{"compound": "hcp Sc", "space_group": "P63/mmc", "method": "r2SCAN0", "Sc spin magnetic moment ms [μB]": 0.49}